Calculated properties

e + CCl$_3$Br → Cl + CCl$_2$Br+ + 2e (dissociative ionization, gas phase) | r2SCAN-D4//ωB97X-D3(BJ) | 0 K thermochemical limit for the reaction 10.66 eV
gas-phase reaction e + RuOF$_4$ → RuOF$_3$ + F⁺ + 2e | r2SCAN-D4//ωB97X-D3(BJ) (remark: not checked against measurements) | 0 K thermochemical limit for the reaction 20.83 eV